Computed values

Crystal; Space group; Method; Remark; Electron effective mass m* [m_e]
Hf2N2Te; Immm; WC; doubtful; 0.31
K3Bi3TeS2Se3; Cm; SCAN; -; 0.20
Ba3TaN3; Cmcm; LDA; -; 0.36
CdTl2Cl2; I4/mmm; OFR2; -; 0.29
Sn2HfSiO8; Cmm2; PBEsol; -; 0.31
ordered Ga0.5Al0.5P0.75Sb0.25; C2; r2SCAN; doubtful; 0.30
SrV2O6; C2/m; PBEsol+U; doubtful; 4.65
InGaS2Te; Cc; r2SCAN+D3(BJ); -; 0.27